First-principles data

Task: estimate the PET-OMat-S (machine-learned potential) result for TiAl3-type NbGa3.
Answer: lowest optical-branch frequency at the BZ center (negative for an imaginary mode) 91.78 cm-1

Q: What does PBEsol give for Ti3GaB4 [Pmmm]?
A: The lowest optical-branch frequency at the BZ center (negative for an imaginary mode) is 179.3 cm-1, the electron-phonon coupling parameter is 0.241 and the electronic mean free path at room temperature is 8.938 nm.

Q: What does HSE06 give for ZrNiSi2 [P4/nmm]?
A: The lowest optical-branch frequency at the BZ center (negative for an imaginary mode) is 149.2 cm-1.

Task: estimate the r2SCAN result for Cu1 P2 Si1 [No. 122].
Answer: lowest optical-branch frequency at the BZ center (negative for an imaginary mode) 108.7 cm-1

Task: estimate the r2SCAN result for ordered AlAs0.5Sb0.5 [No. 160] (+1% uniaxial strain along [11-20]).
Answer: lowest optical-branch frequency at the BZ center (negative for an imaginary mode) 64.45 cm-1, average κ_L at room temperature 45.43 W/(m·K), in-plane (⊥ c) lattice thermal conductivity at room temperature 48.49 W/(m·K), c-axis lattice thermal conductivity at room temperature 39.30 W/(m·K) and κ_l,avg (300 K, no isotope scattering) 46.54 W/(m·K)

Task: estimate the PBEsol result for Cd1 Te3 Zn2 [No. 157].
Answer: lowest optical-branch frequency at the BZ center (negative for an imaginary mode) 34.33 cm-1

Task: estimate the PBEsol result for Hf3 S1 Se1 [No. 63].
Answer: lowest optical-branch frequency at the BZ center (negative for an imaginary mode) 75.61 cm-1

Q: What does HISS give for cubic Hf3N4 [I-43d] (-1.5% uniaxial strain along [110])?
A: The lowest optical-branch frequency at the BZ center (negative for an imaginary mode) is 97.71 cm-1.

Task: estimate the CHGNet 0.3.0 (machine-learned potential) result for zirconium diphosphide [No. 191] (on the lattice of ZrGa2) (remark: doubtful: it relaxed to a cell whose proportions differ from the given one's by over 8%).
Answer: lowest optical-branch frequency at the BZ center (negative for an imaginary mode) -196.2 cm-1

Task: estimate the r2SCAN result for InGa3NAs3 [Pm] (+3% biaxial strain in the (010) plane, other dimensions held).
Answer: lowest optical-branch frequency at the BZ center (negative for an imaginary mode) 39.48 cm-1

Q: What does PBEsol give for gallium mononitride (+3% shear strain between [0001] and [1-100])?
A: The lowest optical-branch frequency at the BZ center (negative for an imaginary mode) is 137.6 cm-1, the average κ_L at room temperature is 212.3 W/(m·K), the in-plane (⊥ c) lattice thermal conductivity at room temperature is 214.7 W/(m·K), the c-axis lattice thermal conductivity at room temperature is 207.5 W/(m·K) and the κ_l,avg (300 K, no isotope scattering) is 288.4 W/(m·K).
In experiments on GaN (P63mc), the thermal conductivity is 2 W/(cm K) (single crystal, 1e+18 carriers per cm³, along c, 298 K, n-type, laser flash). In experiments on unstrained GaN (wurtzite, P63mc), the thermal conductivity is 2.3 W/(cm K) and the thermal conductivity is 215 W/(m K) (in the basal plane, low defect density, natural isotopes).

Task: estimate the GAM result for At3 Na1 Sr1 [No. 194] (at 3 GPa).
Answer: lowest optical-branch frequency at the BZ center (negative for an imaginary mode) -58.06 cm-1, average ε_∞ 4.135, zero-frequency electronic refractive index (directional average) 2.034 and birefringence (n_e − n_o) -0.094